Relaxed structures from a DFT study of H2O adsorbed on Ru(10-15) precovered with 2.2 tmm per nm²

They can include metastable forms and reference structures, such as a clean host or a free molecule. Learned potentials proposed many of the starting structures, and made any amorphous part.

A slab (C12H20ORu80), relaxed in rev-vdW-DF2 with the first 40 atoms held:
113
Lattice="12.5651 0 0 -1.1695 10.7792 0 0 0 22.5" pbc="T T F"
Ru 6.883 0.747 6
Ru 6.591 3.442 6
Ru 6.299 6.136 6
Ru 6.006 8.831 6
Ru 0.308 0.034 6.134
Ru 0.016 2.728 6.134
Ru -0.276 5.423 6.134
Ru -0.569 8.118 6.134
Ru 4.544 1.856 6.804
Ru 4.252 4.551 6.804
Ru 3.96 7.246 6.804
Ru 3.667 9.941 6.804
Ru 10.535 1.143 6.937
Ru 10.242 3.838 6.937
Ru 9.95 6.533 6.937
Ru 9.657 9.227 6.937
Ru 2.498 0.271 7.607
Ru 2.205 2.966 7.607
Ru 1.913 5.661 7.607
Ru 1.621 8.355 7.607
Ru 8.196 2.252 7.741
Ru 7.903 4.947 7.741
Ru 7.611 7.642 7.741
Ru 7.318 10.337 7.741
Ru 0.159 1.381 8.411
Ru -0.134 4.075 8.411
Ru -0.426 6.77 8.411
Ru -0.718 9.465 8.411
Ru 6.149 0.667 8.544
Ru 5.857 3.362 8.544
Ru 5.564 6.057 8.544
Ru 5.272 8.752 8.544
Ru 10.385 2.49 9.214
Ru 10.092 5.185 9.214
Ru 9.8 7.88 9.214
Ru 9.508 10.574 9.214
Ru 3.81 1.777 9.348
Ru 3.518 4.471 9.348
Ru 3.225 7.166 9.348
Ru 2.933 9.861 9.348
Ru 8.343 0.91 10.012
Ru 8.053 3.591 10.013
Ru 7.763 6.298 10.013
Ru 7.459 8.997 10.014
Ru 1.762 0.189 10.11
Ru 1.475 2.883 10.128
Ru 1.176 5.582 10.12
Ru 0.885 8.28 10.12
Ru 5.997 2.014 10.795
Ru 5.706 4.705 10.782
Ru 5.41 7.415 10.779
Ru 5.126 10.107 10.781
Ru 11.988 1.292 10.924
Ru 11.676 4.006 10.932
Ru 11.397 6.678 10.944
Ru 11.101 9.397 10.932
Ru 3.929 0.432 11.622
Ru 3.639 3.133 11.613
Ru 3.336 5.807 11.621
Ru 3.043 8.533 11.623
Ru 9.323 5.104 11.723
Ru 9.077 7.808 11.692
Ru 8.749 10.499 11.722
Ru 9.617 2.398 11.757
Ru 1.302 4.229 12.311
Ru 1.028 6.978 12.318
Ru 0.677 9.598 12.33
Ru 1.594 1.561 12.381
Ru 6.975 6.179 12.435
Ru 7.577 0.814 12.47
Ru 7.269 3.501 12.467
Ru 6.7 8.865 12.521
Ru 11.832 2.649 13.06
Ru 11.345 8.047 13.125
Ru 10.966 10.736 13.109
Ru 5.011 4.649 13.244
Ru 11.618 5.354 13.16
Ru 5.22 1.935 13.339
Ru 4.698 7.312 13.302
Ru 4.41 10.078 13.258
C 2.168 1.918 14.469
H 10.13 0.389 14.606
C 7.121 8.312 14.614
H 7.932 7.581 14.731
C 3.608 1.974 14.806
H 1.671 2.853 14.786
H 9.223 5.535 14.784
H 3.676 4.123 14.923
C 10.264 5.224 14.901
O 10.956 0.033 15.019
H 1.688 1.073 14.988
C 4.337 3.226 14.963
H 2.671 10.62 15
C 4.391 0.791 15.059
C 0.036 5.665 15.131
C 5.812 7.818 15.081
C 4.714 8.762 15.108
H 7.396 9.279 15.065
C 11.271 6.203 15.194
H 0.888 6.346 15.217
C 11 7.647 15.197
H 9.595 9.87 15.204
H 10.388 4.209 15.294
H 6.313 5.721 15.336
C 5.483 6.432 15.255
H 5.069 9.81 15.268
H 0.207 4.666 15.545
H 9.964 7.871 15.498
H 3.828 8.522 15.706
H 5.075 3.274 15.773
H -0.836 8.24 15.768
H 5.128 0.84 15.868
H 4.62 6.195 15.885

A slab (C12H20ORu80), relaxed in rev-vdW-DF2 with the first 40 atoms held:
113
Lattice="12.5651 0 0 -1.1695 10.7792 0 0 0 22.5" pbc="T T F"
Ru 6.883 0.747 6
Ru 6.591 3.442 6
Ru 6.299 6.136 6
Ru 6.006 8.831 6
Ru 0.308 0.034 6.134
Ru 0.016 2.728 6.134
Ru -0.276 5.423 6.134
Ru -0.569 8.118 6.134
Ru 4.544 1.856 6.804
Ru 4.252 4.551 6.804
Ru 3.96 7.246 6.804
Ru 3.667 9.941 6.804
Ru 10.535 1.143 6.937
Ru 10.242 3.838 6.937
Ru 9.95 6.533 6.937
Ru 9.657 9.227 6.937
Ru 2.498 0.271 7.607
Ru 2.205 2.966 7.607
Ru 1.913 5.661 7.607
Ru 1.621 8.355 7.607
Ru 8.196 2.252 7.741
Ru 7.903 4.947 7.741
Ru 7.611 7.642 7.741
Ru 7.318 10.337 7.741
Ru 0.159 1.381 8.411
Ru -0.134 4.075 8.411
Ru -0.426 6.77 8.411
Ru -0.718 9.465 8.411
Ru 6.149 0.667 8.544
Ru 5.857 3.362 8.544
Ru 5.564 6.057 8.544
Ru 5.272 8.752 8.544
Ru 10.385 2.49 9.214
Ru 10.092 5.185 9.214
Ru 9.8 7.88 9.214
Ru 9.508 10.574 9.214
Ru 3.81 1.777 9.348
Ru 3.518 4.471 9.348
Ru 3.225 7.166 9.348
Ru 2.933 9.861 9.348
Ru 8.345 0.901 10.017
Ru 8.043 3.591 10.006
Ru 7.765 6.302 10.014
Ru 7.493 8.983 10.023
Ru 1.756 0.194 10.12
Ru 1.479 2.884 10.117
Ru 1.181 5.584 10.122
Ru 0.887 8.279 10.121
Ru 5.999 2.012 10.774
Ru 5.695 4.707 10.801
Ru 5.416 7.399 10.784
Ru 5.12 10.105 10.781
Ru 11.973 1.295 10.897
Ru 11.681 4.015 10.927
Ru 11.093 9.353 10.942
Ru 11.38 6.683 10.952
Ru 3.921 0.435 11.614
Ru 3.646 3.124 11.643
Ru 3.343 5.811 11.648
Ru 3.036 8.52 11.644
Ru 9.636 2.405 11.729
Ru 9.351 5.065 11.682
Ru 8.774 10.499 11.732
Ru 9.014 7.783 11.861
Ru 1.279 4.254 12.314
Ru 0.982 6.928 12.347
Ru 0.717 9.595 12.326
Ru 1.559 1.538 12.383
Ru 6.645 8.912 12.447
Ru 7.58 0.83 12.522
Ru 7.236 3.535 12.457
Ru 6.984 6.198 12.498
Ru 11.808 2.668 13.099
Ru 11.597 5.355 13.112
Ru 10.945 10.738 13.122
Ru 4.708 7.348 13.206
Ru 11.369 8.068 13.151
Ru 5.266 1.958 13.258
Ru 5.013 4.659 13.262
Ru 4.365 9.994 13.255
C 8.53 7.237 13.973
H 7.776 6.408 14.257
C 1.932 1.587 14.54
H 8.146 8.154 14.456
C 8.113 0.886 14.637
C 9.829 6.859 14.595
H 2.426 2.543 14.746
H 9.439 4.728 14.67
H 2.937 5.224 14.729
C 10.241 5.474 14.742
H 8.787 0.046 14.848
H 2.556 0.724 14.806
H 8.572 1.858 14.857
C 0.545 1.511 14.987
C 6.741 0.72 15.079
C 12.526 0.21 15.207
C -0.235 2.714 15.172
O 3.725 4.816 15.165
C 10.6 7.923 15.157
C 5.909 1.888 15.292
C 5.032 10.168 15.277
H 0.328 3.62 15.422
H 3.434 3.924 15.442
H 10.063 8.835 15.422
H 5.767 9.397 15.54
H -0.513 10.204 15.519
H 6.442 2.804 15.575
H 10.915 5.296 15.597
H 11.574 0.207 15.757
H 11.404 2.601 15.752
H 11.422 7.656 15.831
H 5.002 1.709 15.892
H 4.116 10.109 15.883

A slab (C12H20ORu80), relaxed in rev-vdW-DF2 with the first 40 atoms held:
113
Lattice="12.5651 0 0 -1.1695 10.7792 0 0 0 22.5" pbc="T T F"
Ru 6.883 0.747 6
Ru 6.591 3.442 6
Ru 6.299 6.136 6
Ru 6.006 8.831 6
Ru 0.308 0.034 6.134
Ru 0.016 2.728 6.134
Ru -0.276 5.423 6.134
Ru -0.569 8.118 6.134
Ru 4.544 1.856 6.804
Ru 4.252 4.551 6.804
Ru 3.96 7.246 6.804
Ru 3.667 9.941 6.804
Ru 10.535 1.143 6.937
Ru 10.242 3.838 6.937
Ru 9.95 6.533 6.937
Ru 9.657 9.227 6.937
Ru 2.498 0.271 7.607
Ru 2.205 2.966 7.607
Ru 1.913 5.661 7.607
Ru 1.621 8.355 7.607
Ru 8.196 2.252 7.741
Ru 7.903 4.947 7.741
Ru 7.611 7.642 7.741
Ru 7.318 10.337 7.741
Ru 0.159 1.381 8.411
Ru -0.134 4.075 8.411
Ru -0.426 6.77 8.411
Ru -0.718 9.465 8.411
Ru 6.149 0.667 8.544
Ru 5.857 3.362 8.544
Ru 5.564 6.057 8.544
Ru 5.272 8.752 8.544
Ru 10.385 2.49 9.214
Ru 10.092 5.185 9.214
Ru 9.8 7.88 9.214
Ru 9.508 10.574 9.214
Ru 3.81 1.777 9.348
Ru 3.518 4.471 9.348
Ru 3.225 7.166 9.348
Ru 2.933 9.861 9.348
Ru 8.341 0.906 10.013
Ru 8.043 3.596 10.003
Ru 7.769 6.303 10.017
Ru 7.486 8.977 10.031
Ru 1.756 0.191 10.122
Ru 1.472 2.892 10.128
Ru 1.172 5.581 10.117
Ru 0.889 8.282 10.13
Ru 5.999 2.012 10.787
Ru 5.703 4.707 10.795
Ru 5.409 7.406 10.787
Ru 5.133 10.101 10.788
Ru 11.971 1.289 10.932
Ru 11.694 4.005 10.928
Ru 11.382 6.682 10.938
Ru 11.089 9.376 10.969
Ru 3.926 0.436 11.634
Ru 3.637 3.118 11.598
Ru 3.336 5.817 11.596
Ru 3.055 8.5 11.644
Ru 9.644 2.416 11.71
Ru 9.359 5.067 11.677
Ru 8.755 10.501 11.72
Ru 9.019 7.784 11.859
Ru 1.585 1.548 12.318
Ru 0.981 6.962 12.333
Ru 0.734 9.602 12.344
Ru 1.316 4.221 12.399
Ru 7.522 0.838 12.476
Ru 7.262 3.488 12.464
Ru 7 6.215 12.493
Ru 6.616 8.921 12.471
Ru 11.891 2.661 13.108
Ru 11.583 5.344 13.109
Ru 5.303 1.947 13.244
Ru 4.694 7.328 13.244
Ru 11.383 8.039 13.153
Ru 4.388 10.027 13.249
Ru 11.005 10.767 13.175
Ru 4.985 4.636 13.294
C 8.659 7.247 13.988
H 7.855 6.46 14.246
H 9.637 0.63 14.534
C 2.058 4.252 14.501
H 8.311 8.177 14.467
H 9.406 4.674 14.604
C 9.933 6.781 14.612
C 10.594 0.14 14.74
C 10.244 5.373 14.73
C 3.491 4.452 14.815
H 1.724 3.283 14.899
H 1.45 5.055 14.947
H 3.924 2.332 15.009
C 4.412 3.333 15.003
C 4.098 5.77 14.992
H 3.373 6.614 14.968
H 9.327 9.914 15.147
C 0.396 0.33 15.213
C 11.682 0.981 15.161
C 11.517 2.43 15.173
C 10.815 7.748 15.207
H 6.631 0.157 15.43
H 1.285 0.948 15.373
H 10.492 2.756 15.393
H 5.54 9.379 15.506
O 4.906 10.126 15.465
H 10.901 5.119 15.578
H 10.379 8.654 15.625
H -0.699 10.106 15.633
H -0.295 2.989 15.745
H 5.182 3.436 15.776
H 4.847 5.869 15.787
H 11.638 7.344 15.809

A slab (C12H20ORu80), relaxed in rev-vdW-DF2 with the first 40 atoms held:
113
Lattice="12.5651 0 0 -1.1695 10.7792 0 0 0 22.5" pbc="T T F"
Ru 6.883 0.747 6
Ru 6.591 3.442 6
Ru 6.299 6.136 6
Ru 6.006 8.831 6
Ru 0.308 0.034 6.134
Ru 0.016 2.728 6.134
Ru -0.276 5.423 6.134
Ru -0.569 8.118 6.134
Ru 4.544 1.856 6.804
Ru 4.252 4.551 6.804
Ru 3.96 7.246 6.804
Ru 3.667 9.941 6.804
Ru 10.535 1.143 6.937
Ru 10.242 3.838 6.937
Ru 9.95 6.533 6.937
Ru 9.657 9.227 6.937
Ru 2.498 0.271 7.607
Ru 2.205 2.966 7.607
Ru 1.913 5.661 7.607
Ru 1.621 8.355 7.607
Ru 8.196 2.252 7.741
Ru 7.903 4.947 7.741
Ru 7.611 7.642 7.741
Ru 7.318 10.337 7.741
Ru 0.159 1.381 8.411
Ru -0.134 4.075 8.411
Ru -0.426 6.77 8.411
Ru -0.718 9.465 8.411
Ru 6.149 0.667 8.544
Ru 5.857 3.362 8.544
Ru 5.564 6.057 8.544
Ru 5.272 8.752 8.544
Ru 10.385 2.49 9.214
Ru 10.092 5.185 9.214
Ru 9.8 7.88 9.214
Ru 9.508 10.574 9.214
Ru 3.81 1.777 9.348
Ru 3.518 4.471 9.348
Ru 3.225 7.166 9.348
Ru 2.933 9.861 9.348
Ru 8.334 0.898 10.021
Ru 8.069 3.611 10.019
Ru 7.787 6.28 10.032
Ru 7.466 8.988 10.017
Ru 1.769 0.192 10.118
Ru 1.468 2.89 10.111
Ru 1.188 5.585 10.122
Ru 0.878 8.28 10.109
Ru 6.004 2.01 10.791
Ru 5.709 4.71 10.787
Ru 5.414 7.402 10.803
Ru 5.125 10.1 10.767
Ru 11.977 1.308 10.944
Ru 11.678 3.996 10.941
Ru 11.096 9.38 10.943
Ru 11.38 6.686 10.969
Ru 3.927 0.432 11.605
Ru 3.628 3.112 11.629
Ru 3.352 5.816 11.648
Ru 3.051 8.511 11.633
Ru 9.665 2.378 11.67
Ru 9.031 7.808 11.73
Ru 8.772 10.501 11.699
Ru 9.326 5.067 11.875
Ru 1.577 1.521 12.327
Ru 1.293 4.261 12.338
Ru 1.017 6.91 12.32
Ru 0.724 9.646 12.319
Ru 7.534 0.789 12.541
Ru 7.277 3.521 12.478
Ru 6.924 6.237 12.473
Ru 6.647 8.874 12.466
Ru 11.953 2.671 13.106
Ru 11.079 10.769 13.123
Ru 5.006 4.628 13.212
Ru 11.686 5.366 13.153
Ru 11.3 8.088 13.18
Ru 5.215 1.96 13.26
Ru 4.72 7.299 13.269
Ru 4.336 9.989 13.25
C 9.013 4.533 14.017
H 8.242 3.718 14.242
H 8.624 5.444 14.498
H 8.762 8.779 14.526
C 10.312 4.134 14.645
C 7.871 0.729 14.701
H 9.976 1.983 14.7
H 2.724 6.316 14.669
H 2.612 7.856 14.663
C 9.709 8.273 14.735
C 10.734 2.757 14.798
H 8.328 1.675 15.001
O 3.202 7.127 14.969
H 7.326 10.642 14.956
C 6.484 0.631 15.132
H 9.579 7.275 15.147
C 11.138 5.158 15.219
C -0.482 8.437 15.223
C 10.809 9.097 15.161
C 10.676 10.549 15.181
C 5.733 1.857 15.32
C 4.728 10.111 15.345
H 10.833 0.122 15.413
H 0.398 9.067 15.389
H 11.428 2.583 15.635
H 6.321 2.726 15.639
H 10.654 6.048 15.612
H -0.411 7.437 15.65
H 0.054 0.305 15.746
H 5.414 9.316 15.655
H 11.983 4.812 15.826
H 4.778 1.76 15.856
H 3.765 10.094 15.873

A slab (C12H20ORu80), relaxed in rev-vdW-DF2 with the first 40 atoms held:
113
Lattice="12.5651 0 0 -1.1695 10.7792 0 0 0 22.5" pbc="T T F"
Ru 6.883 0.747 6
Ru 6.591 3.442 6
Ru 6.299 6.136 6
Ru 6.006 8.831 6
Ru 0.308 0.034 6.134
Ru 0.016 2.728 6.134
Ru -0.276 5.423 6.134
Ru -0.569 8.118 6.134
Ru 4.544 1.856 6.804
Ru 4.252 4.551 6.804
Ru 3.96 7.246 6.804
Ru 3.667 9.941 6.804
Ru 10.535 1.143 6.937
Ru 10.242 3.838 6.937
Ru 9.95 6.533 6.937
Ru 9.657 9.227 6.937
Ru 2.498 0.271 7.607
Ru 2.205 2.966 7.607
Ru 1.913 5.661 7.607
Ru 1.621 8.355 7.607
Ru 8.196 2.252 7.741
Ru 7.903 4.947 7.741
Ru 7.611 7.642 7.741
Ru 7.318 10.337 7.741
Ru 0.159 1.381 8.411
Ru -0.134 4.075 8.411
Ru -0.426 6.77 8.411
Ru -0.718 9.465 8.411
Ru 6.149 0.667 8.544
Ru 5.857 3.362 8.544
Ru 5.564 6.057 8.544
Ru 5.272 8.752 8.544
Ru 10.385 2.49 9.214
Ru 10.092 5.185 9.214
Ru 9.8 7.88 9.214
Ru 9.508 10.574 9.214
Ru 3.81 1.777 9.348
Ru 3.518 4.471 9.348
Ru 3.225 7.166 9.348
Ru 2.933 9.861 9.348
Ru 8.342 0.911 10.013
Ru 8.076 3.613 10.025
Ru 7.767 6.287 10.014
Ru 7.452 8.991 10.005
Ru 1.766 0.189 10.12
Ru 1.464 2.892 10.129
Ru 1.178 5.574 10.122
Ru 0.885 8.274 10.131
Ru 5.997 2.009 10.794
Ru 5.702 4.709 10.778
Ru 5.405 7.413 10.793
Ru 5.138 10.099 10.786
Ru 11.974 1.291 10.939
Ru 11.677 4.018 10.937
Ru 11.382 6.693 10.931
Ru 11.095 9.388 10.951
Ru 3.929 0.435 11.635
Ru 3.635 3.117 11.601
Ru 3.345 5.817 11.594
Ru 3.05 8.495 11.645
Ru 9.657 2.405 11.723
Ru 9.051 7.832 11.677
Ru 8.741 10.496 11.716
Ru 9.299 5.105 11.862
Ru 1.594 1.544 12.314
Ru 0.974 6.924 12.338
Ru 0.715 9.604 12.334
Ru 1.329 4.222 12.422
Ru 7.529 0.83 12.475
Ru 7.257 3.458 12.459
Ru 6.992 6.235 12.488
Ru 6.645 8.895 12.473
Ru 11.926 2.638 13.125
Ru 11.318 8.023 13.092
Ru 5.292 1.937 13.248
Ru 11.618 5.349 13.151
Ru 4.703 7.326 13.248
Ru 4.4 10.019 13.241
Ru 10.994 10.74 13.169
Ru 4.983 4.626 13.288
C 8.747 5.458 13.971
H 7.821 6.091 14.251
H 8.575 4.474 14.446
C 2.088 4.273 14.525
H 9.007 8.074 14.505
C 9.926 6.135 14.584
H 9.713 0.487 14.669
C 9.978 7.583 14.663
C 3.52 4.463 14.83
C 9.506 10.772 14.831
H 1.748 3.303 14.915
H 3.949 2.34 15.025
C 4.44 3.341 15.011
H 1.483 5.077 14.968
C 4.138 5.778 14.993
H 3.417 6.628 14.982
C 0.487 0.136 15.197
C 11.789 0.812 15.201
C 11.639 2.259 15.192
C 10.943 5.354 15.205
H 9.446 9.762 15.222
H 1.401 0.721 15.336
H 6.669 0.159 15.404
H 10.613 2.557 15.446
H 5.684 9.388 15.403
O 4.999 10.092 15.435
H 10.68 4.357 15.542
H 10.516 7.96 15.55
H -0.629 9.896 15.587
H -0.172 2.828 15.753
H 5.216 3.444 15.778
H 4.901 5.876 15.775
H 11.662 5.883 15.843

A slab (C12H18Ru80), relaxed in rev-vdW-DF2 with the first 40 atoms held:
110
Lattice="12.5651 0 0 -1.1695 10.7792 0 0 0 22.5" pbc="T T F"
Ru 6.883 0.747 6
Ru 6.591 3.442 6
Ru 6.299 6.136 6
Ru 6.006 8.831 6
Ru 0.308 0.034 6.134
Ru 0.016 2.728 6.134
Ru -0.276 5.423 6.134
Ru -0.569 8.118 6.134
Ru 4.544 1.856 6.804
Ru 4.252 4.551 6.804
Ru 3.96 7.246 6.804
Ru 3.667 9.941 6.804
Ru 10.535 1.143 6.937
Ru 10.242 3.838 6.937
Ru 9.95 6.533 6.937
Ru 9.657 9.227 6.937
Ru 2.498 0.271 7.607
Ru 2.205 2.966 7.607
Ru 1.913 5.661 7.607
Ru 1.621 8.355 7.607
Ru 8.196 2.252 7.741
Ru 7.903 4.947 7.741
Ru 7.611 7.642 7.741
Ru 7.318 10.337 7.741
Ru 0.159 1.381 8.411
Ru -0.134 4.075 8.411
Ru -0.426 6.77 8.411
Ru -0.718 9.465 8.411
Ru 6.149 0.667 8.544
Ru 5.857 3.362 8.544
Ru 5.564 6.057 8.544
Ru 5.272 8.752 8.544
Ru 10.385 2.49 9.214
Ru 10.092 5.185 9.214
Ru 9.8 7.88 9.214
Ru 9.508 10.574 9.214
Ru 3.81 1.777 9.348
Ru 3.518 4.471 9.348
Ru 3.225 7.166 9.348
Ru 2.933 9.861 9.348
Ru 8.345 0.9 10.017
Ru 8.046 3.59 10.002
Ru 7.766 6.302 10.01
Ru 7.491 8.983 10.026
Ru 1.758 0.197 10.119
Ru 1.477 2.886 10.118
Ru 1.179 5.584 10.12
Ru 0.889 8.28 10.122
Ru 6.001 2.01 10.775
Ru 5.7 4.708 10.793
Ru 5.415 7.399 10.79
Ru 5.119 10.104 10.783
Ru 11.972 1.293 10.897
Ru 11.682 4.016 10.928
Ru 11.379 6.684 10.95
Ru 11.093 9.356 10.941
Ru 3.925 0.433 11.615
Ru 3.641 3.118 11.639
Ru 3.337 5.812 11.645
Ru 3.04 8.516 11.643
Ru 9.632 2.408 11.732
Ru 9.354 5.068 11.68
Ru 8.774 10.498 11.732
Ru 9.012 7.781 11.857
Ru 1.287 4.258 12.315
Ru 0.979 6.938 12.341
Ru 0.718 9.598 12.324
Ru 1.565 1.55 12.381
Ru 7.583 0.823 12.523
Ru 7.249 3.531 12.453
Ru 6.991 6.197 12.498
Ru 6.64 8.907 12.453
Ru 11.807 2.671 13.096
Ru 11.597 5.362 13.111
Ru 11.365 8.074 13.148
Ru 10.957 10.745 13.122
Ru 5.006 4.643 13.217
Ru 4.699 7.312 13.218
Ru 5.27 1.976 13.259
Ru 4.363 9.988 13.259
C 8.521 7.247 13.971
H 7.775 6.413 14.258
C 1.985 1.673 14.532
H 8.128 8.163 14.451
C 8.121 0.859 14.636
C 9.824 6.885 14.594
H 2.464 2.638 14.741
H 9.448 4.751 14.683
C 10.247 5.502 14.743
H 2.62 0.816 14.787
H 8.777 0.006 14.85
H 8.601 1.821 14.854
C 0.601 1.56 14.97
C 6.745 0.723 15.077
C 0.035 0.247 15.188
C -0.204 2.747 15.158
C 10.588 7.956 15.152
C 5.938 1.909 15.285
C 5.013 10.181 15.281
H 0.347 3.662 15.402
H 10.05 8.87 15.406
H -0.424 10.251 15.492
H 6.491 2.814 15.558
H 10.93 5.334 15.593
H 5.733 9.401 15.557
H 11.441 2.617 15.745
H 11.66 0.232 15.757
H 11.41 7.698 15.829
H 5.023 1.764 15.879
H 4.091 10.143 15.881
